Compound & Space group & Method & Result \\
\hline
CuZn$_{2}$AlSe$_{4}$ & I-42m, #121 & r2SCAN & density 5.03 g/cm³; energy above competing phases 0 meV/atom; cohesive energy 3.37 eV/atom \\
Mg$_{2}$HgS$_{3}$ & Cmc2$_{1}$, #36 & r2SCAN+rVV10 & formation energy -1.2 eV per atom \\